bare (010) surface of NiSi (space group Pnma, b < a and b < c), surface Ni atom (bonded to 4 Si, and to Si of the adsorbate; level with the adsorbate-free surface's top heavy atom) beside reacted Si2Cl6 (split into Cl4Si2 (on Ni and Si) and 2 × Cl (on Si)), adsorbate coverage of 0.89 per nm² by PBEsol ΔSCF on r2SCAN+rVV10 geometries (remark: its lab check passed, but had no case like this; the thin slab distorts; the surface is metastable, as it has a lower form; other products may be lower) → EB(Ni 2p3/2) − EB(substrate Ni 2p3/2) -0.04 eV
the gas-phase reaction Zr(OMe)3(OEt) → Zr(OMe)2(OEt) + OMe by a collision-limit estimate on ωB97M(2)//PBE0-D3(BJ) (remark: not checked against measurements) → log10(k∞,max/s⁻¹) at 200 °C -31.8, log10(k∞,max/s⁻¹) at 300 °C -22.7, log10(k∞,max/s⁻¹) at 400 °C -16.3
monoclinic HfO2 in P21/c, Al on Hf's site next to F on O's site, charge +1, spin 1/2, on the O site with 3 Hf at a mean 2.08 Å, about C1 symmetry, nucleus: O with 3 Hf at 2.05 to 2.15 Å, 2.67 Å from the atom with the most spin by DD-PBE0 on HSE06 geometries (remark: a lower, rearranged state exists) → isotropic part of the ¹⁷O hyperfine tensor -9.38 MHz, anisotropic ¹⁷O hyperfine coupling constant b (A∥ = a + 2b) -11.7 MHz, ∫(ρ↑ − ρ↓) dV over the atom's Voronoi cell 0.068 electrons
Co on the Al site at the Σ3 (112)[1-10] symmetric tilt grain boundary of CsCl-type NiAl, solute concentration per unit boundary area: 1.24 nm⁻² by LDA + Landauer transport (remark: the same calculation in r2SCAN missed its lab check on pure metals' clean boundaries; the functionals differ widely on the added resistance; what a magnetic solute adds depends strongly on the functional; may not be converged) → solute-induced increase in specific grain boundary resistance 0.129 fΩ m², AR 0.402 fΩ m², average probability of electron reflection 29.7 %, Landauer G/A 0.7390 ×10¹⁵ S/m²
amorphous SiO2 with a surface OH concentration of 4.1 per nm², reaction O-SiHMe2* + H2O → O-SiMe2(OH)* + H2 (co-reactant's ligand exchange; following O-H* + SiH2Me2 → O-SiHMe2* + H2; the grafted Si is bonded to one O of the surface), slab model with a 1.45 nm² lateral cell by transition-state theory on ωB97M-V//r2SCAN+rVV10 (remark: r2SCAN+rVV10 missed its lab check on barriers; one patch of a glass that a learned potential made) → log10 k (s⁻¹) for barrier crossing from the adsorbed state, 300 °C -1.6, log10 k (s⁻¹) for barrier crossing from the adsorbed state, 400 °C 0.1
CH3C(CH)OH adsorbed on the Cu (111) facet by RPBE//rev-vdW-DF2 (remark: the same calculation in rev-vdW-DF2 missed its lab check) → formation energy (gas-phase references: CH4, H2O, H2) 4.54 eV
SiH3(NiPr2) on TiN(111) capped by 1 ML O in the N lattice sites of the next layer, molecular adsorption, coverage 1.08 nm⁻² by r2SCAN+rVV10 (remark: an idealized termination; at best metastable, as a reacted form is lower in r2SCAN+rVV10; a bond of the surface opens) → net charge of the adsorbed species by Bader partitioning 0.18 e, change in surface work function due to the adsorbate -2.60 eV
bare W(110) slab, one impact of a neutral 35 eV Ar atom, impact along the surface normal, target point offset 0.1 Å from the highest W, initial lateral distances 0.10 Å to top W and 1.48 Å to subsurface W (2.1 Å deep), substrate temperature 0 K, depths referenced to the highest host atom, positive inward by r2SCAN molecular dynamics (remark: one trajectory, not a mean) → Ek(slab) after 1 fs 0.00 eV, Ek(slab) after 6 fs 0.00 eV, Ek(slab) after 11 fs 0.00 eV, Ek(slab) after 16 fs 0.00 eV, Ek(slab) after 21.3 fs 0.15 eV, Ek(slab) after 26.1 fs 5.52 eV
clean wz-ZnO(10-10) surface, C atom (in C2H6N; bonded to 3 H and N; one of 4 alike) of the adsorbed product of the step Hf(NMe2)3* → Hf(NMe2)2* + NMe2* (earlier: Hf(NMe2)4 dissociates at its bond to NMe2), adsorbate coverage of 0.75 per nm² by PBEsol ΔSCF on r2SCAN+rVV10 geometries (remark: not checked against measurements; the product may have lower forms) → C 1s BE shift from C attached to 3 H and one N in TDMAHf vapor -0.41 eV
amorphous InGaZnO4, O atom (neighbours Zn at 1.95 Å (which has 6 O), Ga at 1.95 Å (6 O), Zn at 2.00 Å (5 O), In at 2.17 Å (7 O)), defect-free quenched configuration #7 by r²SCAN (remark: not checked against measurements; a learned potential made the glass) → initial-state oxygen 1s core-electron binding energy minus its mean value in the film without defects -0.78 eV
cubic InP in F-43m, O_P, charge state +1, free-carrier scattering neglected by r2SCAN + T-matrix and Boltzmann transport (remark: this method missed its lab check on dopants that give free carriers; the defect's scattering is probably a little low; the change in the bonds probably reaches beyond the atoms calculated) → defect density required to reduce the lattice thermal conductivity by 10% at room temperature 1.5e+19 per cm³, defect density required to reduce the lattice thermal conductivity by 50% at room temperature 2.3e+20 per cm³
C–Sn pair (neutral atoms, isolated), lowest-energy electronic solution found, classical scattering integral over the repulsive part of the pair potential, energy as ECM by scalar-relativistic MP2 (remark: not checked against measurements) → transport cross section at 100 eV 2.70 Å², transport cross section at 300 eV 1.56 Å², transport cross section at 1000 eV 0.759 Å², transport cross section at 3000 eV 0.330 Å²